Computed values

formula & symmetry & system & functional & result \\
\hline
alpha-TeO2 & P41212 & +3% biaxial strain in the (001) plane & LAK & orientationally averaged effective hole mass (harmonic average) 3.567 m_e; median energy of optical excitations 6.598 eV; total energy per atom referenced to zero strain 6.107 meV atom⁻¹; average in-plane stress (tensile positive) 2.299 GPa \\
CCl3F3Si & No. 12 & - & rVV10 & orientationally averaged effective hole mass (harmonic average) 2.442 m_e \\
BaCdTiSe4 & No. 11 & ε_biax = -1% in the (100) plane & DFT (PBEsol) & orientationally averaged effective hole mass (harmonic average) 0.930 m_e; total energy per atom referenced to zero strain 0.744 meV atom⁻¹; average in-plane stress (tensile positive) -0.411 GPa \\
PbCd3S4 & No. 6 & ε_biax = +2.25% in the (001) plane & DFT (r2SCAN) & orientationally averaged effective hole mass (harmonic average) 0.890 m_e; total energy per atom referenced to zero strain 5.286 meV atom⁻¹; average in-plane stress (tensile positive) 1.477 GPa \\